Calculated properties

According to SevenNet-l3i5 (machine-learned potential), Na2Li2SrP2 (R-3m) has an isotropic shear modulus μ (Hill approximation) of 25.43 GPa, an E_VRH of 60.92 GPa, an elastic modulus C11 of 74.71 GPa, an elastic modulus C12 of 15.39 GPa, an elastic modulus C13 of 17.69 GPa and an elastic modulus C33 of 53.91 GPa.
At the r2SCAN+rVV10 level, Ge_Li (q = 0) (site 2 of 2) in Li2PbGeCl6 (R3) (40-atom cell, from the pure elements) shows an energy of formation of 5.31 eV.
According to r2SCAN, the (100) surface of Sc4Ru3Fe (I4/mmm) (8.9 Å film) has a specific surface energy of 1.90 J/m².
At the vdW-DF2 level, IrCoGe2 (110) (P4/mmm) (8.2 Å film) (remark: doubtful: it includes the strain energy of another functional's geometry) shows a specific surface energy of -0.18 J/m².